SnSi2Ge3 (P3m1); LDA; electronic density of states near the Fermi level (within about 0.4 eV): 0.089 states/eV per atom
B20 CoSi (P213), (001) surface, 8.9 Å film; RPBE; WF: 4.38 eV; vs experiment: CoSi (P213): work function 4.87 eV (polycrystal)
CdRb2I2Cl2 (I4/mmm); PBEsol (remark: doubtful: the cell and its end members may not have kept one structure); enthalpy of mixing ΔH_mix from the I4/mmm end members Rb2CdCl4 and Rb2CdI4: -33.82 meV/atom
1T-HfS2 (P-3m1), sheet, 5L; LDA; ionization potential: 6.32 eV
rutile ZnF2 (P42/mnm); HSE06@PBE; calculated lowest direct band-gap energy E_dir: 6.118 eV; vs experiment: band gap 7.0 eV
ordered Ga0.6Al0.4As0.6Sb0.4 (100) (I-4m2), d_slab = 8.4 Å; PBE; CBM depth below vacuum: 4.06 eV
ordered In0.5Al0.5Sb (11-20) (P3m1), d_slab = 8.9 Å; SCAN; CBM depth below vacuum: 3.90 eV
In3As2Sb (P3m1), neutral antisite In on the As sublattice (In_{As}) (site 1 of 2), supercell size: 24 atoms; r2SCAN; average outward movement of the atoms coordinating the defect site: 0.116 angstrom; maximum host-atom displacement: 0.161 angstrom
VWNbTaO8 (Pm); SevenNet-l3i5 (machine-learned potential) (remark: doubtful: it relaxed to a cell whose proportions differ from the given one's by over 8%); atomic volume: 12.1 A^3/atom
Si5Ge2CSn2 (Imm2); PET-MAD-S 1.6 (machine-learned potential); incompressibility: 82 GPa
ordered Hf0.5Ti0.5Si (110) (Pmc2_1), d_slab = 9.0 Å; PBE; average nearest-neighbor distance ⟨dNN⟩: 2.505 angstrom; slab thickness d between the centres of the outermost atoms: 7.779 angstrom; closest atom–atom distance: 2.367 angstrom
TaSiC2 (P3m1), neutral antisite C on the Si sublattice (C_{Si}), supercell size: 36 atoms; PBE; average outward movement of the atoms coordinating the defect site: -0.254 angstrom; maximum host-atom displacement: 0.565 angstrom
ordered NbAs0.5P0.5 (010) (Imm2), d_slab = 5.1 Å; PBEsol; electronic density of states near the Fermi level (within about 0.2 eV): 0.944 states/eV per atom
Sn2CuAu (010) (Pnnm), d_slab = 14.4 Å; LDA; WF: 4.56 eV
SnPbSi3CGe4 (Cm); PET-OMat-S (machine-learned potential); atomic volume: 22.1 A^3/atom
A7 Sb (11-20), d_slab = 6.6 Å; PBE+D4; calculated Eg: 0.29 eV; vs experiment: bulk Sb (amorphous): band gap 0.1 eV